First-principles data

Crystal	System	Method	Remark	Result
V_O–N complex near the a-HfO2/a-SiO2 interface	a-HfO2 side of interface 1, d = 5.5 Å	HISS	one site in one model; the passivant doesn't stay bonded at the defect; the defect moves or rebonds away from this site; includes a wider rearrangement of the stack; an unsure charge correction; the same calculation in HSE06 missed its lab check	E_t − E_v (+5/+4), a-HfO2 2.22 eV
Mo_Ti at the coherent C54-TiSi2(001)/O-terminated SiO2(0001) (α-quartz) interface	substitutional on Ti, 1.2 Å off the interface plane, area per solute 0.59 nm², surface cells matched 1:1, θ = 0.1°, ε(SiO2) = -2.9% and -3.4%, a < b < c convention	r²SCAN	not checked against measurements; an idealized interface, with no sites tried inside the SiO2	solute binding energy relative to a substitutional site in bulk TiSi2, negative if bound 0.71 eV